1. amorphous Ga-Zn-O with Ga:Zn = 1:2, O atom (bonded to 3 Ga and 1 Zn; to 2 Ga and 2 Zn without the defect; 3.07 Å from the defect) at interstitial H (charge -1; as H on metal; nearest metals Zn at 1.6 Å, Zn at 1.6 Å, Zn at 2.6 Å, Zn at 2.8 Å and Zn at 3.5 Å): r²SCAN (remark: such values missed their lab check; a learned potential made the glass; usually not the lowest form at this charge; includes a lasting rearrangement of the glass; the sign means little, as η is near 1) ¹⁷O quadrupole coupling constant (C_Q) -2.16 MHz, quadrupolar asymmetry 0.97
2. amorphous Ga-Zn-O with Ga:Zn = 1:1, O atom (of a hydroxyl; neighbours Ga at 1.90 Å (which has 3 O), Ga at 2.02 Å (5 O); H at 0.976 Å; 0.98 Å from the defect) at an O vacancy holding two H (charge +2; as one H on metal and a hydroxyl; the missing O was bonded to 2 Ga and 2 Zn; nearest metals Ga at 1.8 Å, Zn at 2.6 Å, Zn at 2.9 Å, Ga at 3.0 Å and Zn at 3.1 Å): HSE06 on r²SCAN geometries (remark: such values missed their lab check; a learned potential made the glass) ¹⁷O quadrupole coupling constant (C_Q) 7.29 MHz, quadrupolar asymmetry 0.65
3. amorphous In-Ga-Zn-O (In:Ga:Zn = 3:1:2), O atom (bonded to 3 In; to 3 In and 1 Zn without the defect; 2.11 Å from the defect) at an O vacancy holding one H (charge -1; as H on metal; the missing O was bonded to 2 In, 1 Ga and 1 Zn; nearest metals Zn at 1.9 Å, Ga at 2.0 Å, In at 2.1 Å, In at 2.4 Å and Ga at 3.4 Å): HSE06 on r²SCAN geometries (remark: such values missed their lab check; a learned potential made the glass; it may ionize in a larger cell; metals trap two of the electrons, and in HSE06 such forms are almost never as stable as charge +1) ¹⁷O quadrupole coupling constant (C_Q) 3.16 MHz
4. a-InGaZnO4 cooled at a rate of 270 × 10¹² K/s, O atom (bonded to 3 In; 3.82 Å from the defect) at an O vacancy holding two H (charge 0; as two H on metals; the missing O was bonded to 2 In, 1 Ga and 1 Zn; nearest metals Ga at 1.8 Å, In at 2.2 Å, In at 2.3 Å, Zn at 2.3 Å and In at 3.6 Å): r²SCAN (remark: such values missed their lab check; a learned potential made the glass; the sign means little, as η is near 1) ¹⁷O quadrupole coupling constant (C_Q) -3.99 MHz, quadrupolar asymmetry 0.92
5. amorphous In-Ga-O with In:Ga = 2:1, O atom (bonded to 4 In; 3.03 Å from the defect) at an O vacancy (charge 0; the missing O was bonded to 3 In and 1 Ga; nearest metals In at 1.7 Å, In at 2.0 Å, Ga at 2.2 Å, In at 2.7 Å and Ga at 3.3 Å): HSE06 on r²SCAN geometries (remark: such values missed their lab check; a learned potential made the glass; includes a lasting rearrangement of the glass) ¹⁷O quadrupole coupling constant (C_Q) 1.13 MHz
6. amorphous In-Ga-Zn-O (In:Ga:Zn = 4:1:1), O atom (bonded to 3 In; to 3 In and 1 Ga without the defect; 2.72 Å from the defect) at an O vacancy holding one H (charge -1; as H on metal; the missing O was bonded to 2 In and 2 Ga; nearest metals Ga at 1.8 Å, Ga at 2.2 Å, In at 2.3 Å, In at 2.3 Å and Ga at 3.4 Å): r²SCAN (remark: such values missed their lab check; a learned potential made the glass; the structure isn't a minimum in HSE06; it may ionize in a larger cell; metals trap two of the electrons, and in HSE06 such forms are almost never as stable as charge +1; the sign means little, as η is near 1) ¹⁷O quadrupole coupling constant (C_Q) 2.95 MHz, quadrupolar asymmetry 0.93
7. amorphous In-Ga-Zn-O (In:Ga:Zn = 5:1:6), O atom (bonded to 1 In, 1 Ga and 1 Zn at 1.79 to 2.11 Å), defect-free, quenched sample 2: LAK on r²SCAN geometries (remark: such values missed their lab check; a learned potential made the glass) ¹⁷O quadrupole coupling constant (C_Q) 2.98 MHz
8. amorphous In-Ga-Zn-O (In:Ga:Zn = 3:1:1), O atom (bonded to 3 In and 1 Zn; 3.90 Å from the defect) at interstitial H (charge +1; as a hydroxyl; nearest metals In at 2.6 Å, In at 2.6 Å, In at 3.0 Å, Ga at 3.2 Å and In at 3.8 Å): LAK on r²SCAN geometries (remark: such values missed their lab check; a learned potential made the glass) ¹⁷O quadrupole coupling constant (C_Q) -1.82 MHz
9. amorphous In-Ga-Zn-O (In:Ga:Zn = 1:2:1), O atom (bonded to 2 In and 1 Ga; 3.21 Å from the defect) at an O vacancy holding one H (charge +1; as H on metal; the missing O was bonded to 1 In, 2 Ga and 1 Zn; nearest metals Ga at 1.8 Å, In at 2.0 Å, Ga at 2.5 Å, Zn at 2.6 Å and Ga at 3.7 Å): HSE06 on r²SCAN geometries (remark: such values missed their lab check; a learned potential made the glass) ¹⁷O quadrupole coupling constant (C_Q) 4.54 MHz
10. amorphous Ga-Zn-O with Ga:Zn = 1:5, O atom (bonded to 1 Ga and 3 Zn; 3.15 Å from the defect) at interstitial H (charge +1; as a hydroxyl; nearest metals Zn at 2.4 Å, Zn at 2.4 Å, Zn at 2.6 Å, Zn at 2.8 Å and Zn at 2.8 Å): HSE06 on r²SCAN geometries (remark: such values missed their lab check; a learned potential made the glass; includes a lasting rearrangement of the glass) ¹⁷O quadrupole coupling constant (C_Q) 2.07 MHz
11. amorphous In-Ga-Zn-O (In:Ga:Zn = 10:1:1), O atom (neighbours Zn at 1.99 Å (which has 4 O), Zn at 2.07 Å (5 O), In at 2.13 Å (4 O), In at 2.16 Å (4 O); 2.43 Å from the defect) at an O vacancy (charge 0; the missing O was bonded to 4 In; nearest metals In at 2.0 Å, In at 2.0 Å, In at 2.5 Å, In at 3.0 Å and Zn at 3.4 Å): r²SCAN (remark: such values missed their lab check; a learned potential made the glass; it may ionize in a larger cell) ¹⁷O quadrupole coupling constant (C_Q) 1.56 MHz, quadrupolar asymmetry 0.43
12. amorphous In-Zn-O with In:Zn = 2:1, O atom (bonded to 3 In; 3.74 Å from the defect) at an O vacancy (charge +2; the missing O was bonded to 3 In and 1 Zn; nearest metals Zn at 1.9 Å, In at 2.1 Å, In at 2.4 Å, In at 2.9 Å and In at 3.3 Å): HSE06 on r²SCAN geometries (remark: such values missed their lab check; a learned potential made the glass; includes a lasting rearrangement of the glass) ¹⁷O quadrupole coupling constant (C_Q) 4.09 MHz
13. amorphous In-Ga-Zn-O (In:Ga:Zn = 1:1:4), O atom (bonded to 1 In, 1 Ga and 1 Zn; 3.58 Å from the defect) at an O vacancy (charge +2; the missing O was bonded to 1 In, 1 Ga and 1 Zn; nearest metals Ga at 1.9 Å, In at 2.1 Å, Zn at 2.3 Å, Zn at 3.2 Å and Zn at 3.3 Å): HSE06 on r²SCAN geometries (remark: such values missed their lab check; a learned potential made the glass; includes a lasting rearrangement of the glass; the sign means little, as η is near 1) ¹⁷O quadrupole coupling constant (C_Q) -3.06 MHz
14. amorphous In-Ga-Zn-O (In:Ga:Zn = 2:1:1), O atom (bonded to 1 Ga and 2 Zn; 3.33 Å from the defect) at an O vacancy holding one H (charge +1; as H on metal; the missing O was bonded to 1 In and 2 Ga; nearest metals In at 1.9 Å, Ga at 2.4 Å, Ga at 2.7 Å, Zn at 3.2 Å and Zn at 3.3 Å): HSE06 on r²SCAN geometries (remark: such values missed their lab check; a learned potential made the glass) ¹⁷O quadrupole coupling constant (C_Q) 4.64 MHz
15. amorphous In-Ga-Zn-O (In:Ga:Zn = 3:2:1), O atom (bonded to 3 In and 1 Ga; 3.33 Å from the defect) at an O vacancy holding one H (charge -1; as H on metal; the missing O was bonded to 2 In and 2 Ga; nearest metals In at 2.0 Å, In at 2.3 Å, Ga at 2.3 Å, Ga at 2.3 Å and In at 2.9 Å): r²SCAN (remark: such values missed their lab check; a learned potential made the glass; it may ionize in a larger cell; metals trap two of the electrons, and in HSE06 such forms are almost never as stable as charge +1) ¹⁷O quadrupole coupling constant (C_Q) 1.29 MHz, quadrupolar asymmetry 0.64
16. amorphous In-Ga-O with In:Ga = 1:5, O atom (bonded to 1 In and 2 Ga; 2.66 Å from the defect) at interstitial H (charge -1; as H on metal; nearest metals Ga at 1.5 Å, Ga at 2.5 Å, In at 2.5 Å, Ga at 3.0 Å and Ga at 3.2 Å): HSE06 on r²SCAN geometries (remark: such values missed their lab check; a learned potential made the glass; usually not the lowest form at this charge; includes a lasting rearrangement of the glass) ¹⁷O quadrupole coupling constant (C_Q) 5.50 MHz
17. amorphous In-Zn-O with In:Zn = 1:5, O atom (bonded to 4 Zn at 1.94 to 2.15 Å), defect-free, quenched sample 1: r²SCAN (remark: such values missed their lab check; a learned potential made the glass) ¹⁷O quadrupole coupling constant (C_Q) 1.54 MHz, quadrupolar asymmetry 0.78
18. amorphous Ga2O3 (a-Ga2O3), O atom (bonded to 2 Ga; to 3 Ga without the defect; 1.43 Å from the defect) at interstitial H (charge -1; as a hydroxyl; nearest metals Ga at 2.5 Å, Ga at 2.6 Å, Ga at 2.6 Å, Ga at 2.7 Å and Ga at 3.0 Å): LAK on r²SCAN geometries (remark: such values missed their lab check; a learned potential made the glass; metals trap two of the electrons, and in HSE06 such forms are almost never as stable as charge +1) ¹⁷O quadrupole coupling constant (C_Q) -5.16 MHz
19. amorphous In-Zn-O with In:Zn = 1:3, O atom (bonded to 3 Zn; 3.41 Å from the defect) at an O vacancy (charge 0; the missing O was bonded to 1 In and 3 Zn; nearest metals Zn at 1.7 Å, In at 1.9 Å, Zn at 1.9 Å, Zn at 2.2 Å and Zn at 3.0 Å): r²SCAN (remark: such values missed their lab check; a learned potential made the glass; it may ionize in a larger cell) ¹⁷O quadrupole coupling constant (C_Q) 4.34 MHz, quadrupolar asymmetry 0.69
20. amorphous In-Ga-Zn-O (In:Ga:Zn = 2:2:1), O atom (bonded to 2 In and 1 Ga; 3.97 Å from the defect) at interstitial H (charge +1; as a hydroxyl; nearest metals Ga at 2.4 Å, In at 2.5 Å, Zn at 2.8 Å, Ga at 2.9 Å and In at 3.4 Å): r²SCAN (remark: such values missed their lab check; a learned potential made the glass) ¹⁷O quadrupole coupling constant (C_Q) 5.96 MHz, quadrupolar asymmetry 0.37
21. amorphous In-Ga-Zn-O (In:Ga:Zn = 1:1:2), O atom (bonded to 1 Ga and 2 Zn; 2.67 Å from the defect) at an O vacancy holding two H (charge 0; as two H on metals; the missing O was bonded to 1 In and 3 Zn; nearest metals Zn at 1.8 Å, In at 2.1 Å, Zn at 2.1 Å, Zn at 2.6 Å and Zn at 3.5 Å): r²SCAN (remark: such values missed their lab check; a learned potential made the glass) ¹⁷O quadrupole coupling constant (C_Q) 4.83 MHz, quadrupolar asymmetry 0.69
22. amorphous In-Ga-O with In:Ga = 1:1, O atom (bonded to 4 In; 2.85 Å from the defect) at interstitial H (charge +1; as a hydroxyl; nearest metals In at 2.6 Å, In at 2.7 Å, In at 2.7 Å, In at 3.0 Å and Ga at 3.0 Å): LAK on r²SCAN geometries (remark: such values missed their lab check; a learned potential made the glass; includes a lasting rearrangement of the glass; the sign means little, as η is near 1) ¹⁷O quadrupole coupling constant (C_Q) -2.05 MHz
23. amorphous In-Zn oxide (In:Zn = 1:2), O atom (bonded to 2 In and 2 Zn at 1.98 to 2.49 Å), defect-free, quenched sample 2: HSE06 on r²SCAN geometries (remark: such values missed their lab check; a learned potential made the glass) ¹⁷O quadrupole coupling constant (C_Q) -2.53 MHz
24. amorphous Ga-Zn-O with Ga:Zn = 5:1, O atom (bonded to 2 Ga and 1 Zn at 1.86 to 1.99 Å), defect-free, quenched sample 2: LAK on r²SCAN geometries (remark: such values missed their lab check; a learned potential made the glass) ¹⁷O quadrupole coupling constant (C_Q) 5.11 MHz
25. amorphous In-Ga-O with In:Ga = 3:1, O atom (bonded to 2 In and 2 Ga; to 1 In and 2 Ga without the defect; 2.63 Å from the defect) at interstitial H (charge -1; as H on metal; nearest metals Ga at 1.5 Å, Ga at 3.0 Å, In at 3.0 Å, Ga at 3.1 Å and Ga at 3.2 Å): LAK on r²SCAN geometries (remark: such values missed their lab check; a learned potential made the glass; usually not the lowest form at this charge) ¹⁷O quadrupole coupling constant (C_Q) -3.30 MHz
26. amorphous In-Ga-Zn-O (In:Ga:Zn = 1:3:2), O atom (bonded to 2 Ga and 1 Zn; 2.75 Å from the defect) at an O vacancy holding one H (charge -1; as H on metal; the missing O was bonded to 1 In, 1 Ga and 2 Zn; nearest metals Ga at 1.5 Å, Zn at 1.9 Å, Zn at 2.6 Å, In at 2.7 Å and Ga at 3.6 Å): LAK on r²SCAN geometries (remark: such values missed their lab check; a learned potential made the glass; it may ionize in a larger cell; metals trap two of the electrons, and in HSE06 such forms are almost never as stable as charge +1; the sign means little, as η is near 1) ¹⁷O quadrupole coupling constant (C_Q) 4.09 MHz
27. amorphous In-Ga-Zn-O (In:Ga:Zn = 1:4:1), O atom (bonded to 2 Ga and 1 Zn; 3.30 Å from the defect) at an O vacancy holding one H (charge +1; as H on metal; the missing O was bonded to 3 Ga; nearest metals Ga at 1.8 Å, Ga at 2.0 Å, Ga at 2.2 Å, Ga at 3.1 Å and Zn at 3.1 Å): LAK on r²SCAN geometries (remark: such values missed their lab check; a learned potential made the glass) ¹⁷O quadrupole coupling constant (C_Q) 5.14 MHz
28. amorphous Ga-Zn-O with Ga:Zn = 2:1, O atom (bonded to 2 Ga and 1 Zn; 2.96 Å from the defect) at an O vacancy (charge +2; the missing O was bonded to 3 Ga; nearest metals Ga at 2.2 Å, Ga at 2.2 Å, Ga at 2.8 Å, Ga at 3.3 Å and Zn at 3.4 Å): HSE06 on r²SCAN geometries (remark: such values missed their lab check; a learned potential made the glass; includes a lasting rearrangement of the glass; the sign means little, as η is near 1) ¹⁷O quadrupole coupling constant (C_Q) 4.47 MHz
29. amorphous In-Ga-Zn oxide (In:Ga:Zn = 1:3:6), O atom (bonded to 2 Ga and 1 Zn; 3.57 Å from the defect) at interstitial H (charge -1; as H on metal; nearest metals Ga at 1.6 Å, Zn at 1.9 Å, Zn at 2.6 Å, Ga at 2.7 Å and Ga at 3.1 Å): r²SCAN (remark: such values missed their lab check; a learned potential made the glass; usually not the lowest form at this charge) ¹⁷O quadrupole coupling constant (C_Q) 3.76 MHz, quadrupolar asymmetry 0.14